| compound | space group | case | functional | remark | result |
|---|---|---|---|---|---|
| diamond-cubic germanium | - | Ru(Ge), at the measured lattice, charge -1, spin 1/2, about C3v symmetry, nucleus: Ge with 4 Ge at 2.45 Å, 4.08 Å from the atom with the most spin, mean of 3 alike | HSE06 | sensitive to the k-mesh; rough, as it's sensitive to the k-mesh; the isotropic part lacks core polarization | ⁷³Ge isotropic HF parameter a -40.4 MHz; anisotropic ⁷³Ge hyperfine coupling constant b (A∥ = a + 2b) -1.44 MHz |
| monoclinic hafnium(IV) oxide | P2_1/c | Mg(Hf)-Sn(Hf) associate, charge -1, spin 1/2, about C1 symmetry, nucleus: Mg with 6 O at 2.01 to 2.25 Å, part of the defect, 2.17 Å from the atom with the most spin | r²SCAN on HSE06 geometries | this charge is never the stable one; the isotropic part lacks core polarization | A_iso(²⁵Mg) 1.99 MHz; ²⁵Mg axial hyperfine parameter b (A∥ = a + 2b) -0.19 MHz |
| SiH3SiHSiH2* on Co/Si-terminated CoSi2(110) | - | - | rev-vdW-DF2 | some starts fell apart, so it may be short-lived | shortest Si_ads–Si_surf distance 2.34 Å; d_min(Si–Co), adsorbate Si to surface Co 2.37 Å; d_min(H–Co), adsorbate H to surface Co 1.61 Å; largest Si-H bond length inside the adsorbate 1.71 Å; longest Si–Si bond in the adsorbed species 2.38 Å |
| single Si atom interacting with a perfect free-standing monolayer of 1H-WS2 | - | - | r²SCAN+rVV10 | r2SCAN+rVV10 missed the one such barrier measured; bonds of the sheet break open | transition-state energy for permeation relative to the free atom 1.96 eV |